DFT results

As measured, unstrained SrFeO3 (perovskite, Pm-3m) has a density of 5.488 g/cm³ (from unit-cell volume). When cubic SrFeO₃ (-1.5% biaxial strain in the (110) plane) is calculated with r²SCAN, the calculated density is 5.799 g/cm3, the mean nearest-neighbour distance is 2.050 Å, the shortest O–neighbor distance in the first coordination shell is 1.885 Å, the distance from O to its farthest first-shell neighbor is 1.907 Å and the εzz (z normal to the (110) plane) is 0.772 %.
We ran r²SCAN on Ag2 In2 S3 Se1 (No. 6) and found that its mean bond length at the S site for 4-fold coordination is 2.520 Å and its mean bond length at the Se site for 4-fold coordination is 2.718 Å.
When Ni1 Pd5 (No. 123) is calculated with BEEF-vdW (remark: without LO-TO splitting), the maximum zone-center phonon frequency (no LO-TO splitting) is 222 cm⁻¹.
We ran GGA-PBEsol on L12 Pt₃In and found that its frequency of the lowest Γ-point optical mode (negative values denote imaginary frequencies) is 103.2 cm⁻¹, its electron-phonon coupling strength λ is 0.394 and its electron mean free path λ (300 K) is 5.645 nm.
We ran SevenNet-0 (machine-learned potential) on Ca1 Cu3 Ti2 (No. 123) and found that its frequency of the lowest Γ-point optical mode (negative values denote imaginary frequencies) is 67.13 cm⁻¹.
When Hf1 N3 W2 (No. 155) is calculated with GGA-PBEsol, the atomic volume is 10.5 Å³/atom.
When Cd1 Hg1 Se2 (No. 123) is calculated with r²SCAN+SOC, the atomic volume is 23.2 Å³/atom.
As measured, O2 Si1 (amorphous) at ambient pressure has a transverse speed of sound of 3.76 km/s and a Debye temperature of 495 K (from elastic constants, low-temperature limit). As measured, O2 Si1 (amorphous, fused quartz) at ambient pressure has a Young's modulus of 73 GPa and a longitudinal speed of sound of 5.96 km/s (isotropic glass). As measured, O2 Si1 (amorphous, fused silica) at ambient pressure has a shear modulus of 31.2 GPa (listed as c44 of the isotropic solid). As measured, O2 Si1 (amorphous, vitreous) at ambient pressure has a Poisson's ratio of 0.17 (298 K). We ran PET-OMAD-S (machine-learned potential) on O2 Si1 (No. 20) (at 4 GPa) and found that its Hill shear modulus is 24.87 GPa, its modulus of elasticity (Hill average) is 60.93 GPa, its νH is 0.225, its longitudinal wave speed cL in a polycrystal is 5.236 km/s, its polycrystalline shear wave velocity is 3.119 km/s and its Debye temperature from elastic constants is 437.1 K.
We ran r²SCAN+rVV10 on B1 Se1 (No. 166) (-2% biaxial strain in the (0001) plane) and found that its theoretical band-gap energy is 2.26 eV.
We ran GGA-PBEsol on Pt1 Rh2 Sn1 (No. 123) and found that its atomic volume is 15.2 Å³/atom.
When Cu1 Pt5 (No. 123) is calculated with r²SCAN, the basal-plane ρe-ph at 300 K is 13.13 μΩ·cm, the c-axis ρe-ph at 300 K is 16.72 μΩ·cm, the electron-phonon coupling strength λ is 0.579 and the electron mean free path λ (300 K) is 5.409 nm.
We ran r²SCAN on Cd1 Pb3 S2 Te2 (No. 47) (remark: doubtful) and found that its CBM effective mass is 0.33 m_e.